Simulation summary

crystal & space group & case & functional & remark & result \\
\hline
gas-phase dissociation HfCl4(NHMe2) → HfCl3(NHMe2) + Cl & - & - & B2GP-PLYP-D3(BJ)//ωB97X-D3(BJ) & not checked against measurements & bond dissociation energy at 0 K 5.18 eV \\
HfO2:Ca (Pca2₁, 9.38% cation-site substitution, 4.69% of O sites vacant for charge balance) & - & fully relaxed, single Hf29Ca3O61 SQS & HSE06 & the polar phase is strongly distorted; a more distorted form of the stress-free polar phase is lower; linear only in small fields & mean static permittivity (at fixed strain) 25.8; static permittivity along the long axis a (at fixed strain) 20.1; static permittivity along b (at fixed strain) 23.1; static permittivity along the polar axis c (at fixed strain) 34.1 \\
bare Cu(111) as against amorphous Al2O3 with 7.2 × 10¹⁴ OH/cm² & - & initial uptake of trimethylaluminium after the inhibitor acetic acid (100 Pa; a full layer wherever it stays), precursor supplied at 10 Pa & transition-state theory on rev-vdW-DF2//r²SCAN+rVV10 (no better than guessing on published processes) & this method missed its lab check on sticking probabilities; first steps on ideal surfaces, not a film's selectivity; one patch of a glass that a learned potential made; the slab has a lower form; this approach missed its lab check on selectivity; uptake on Al2O3 is rough; uptake on Cu(111) is rough & log10 of the uptake rate on Cu(111) over that on Al2O3 (150 °C) 2.4; log10 of the uptake rate on Cu(111) over that on Al2O3 (250 °C) 2.2 \\
Mo & Im-3m & Cu on Mo's site at the coherent twin boundary on (112) & RPBE on r²SCAN geometries & not checked against measurements & segregation energy (on the site nearest the fault plane, negative if bound) -0.071 eV; segregation energy (on the lowest site near the fault, negative if bound) -0.306 eV \\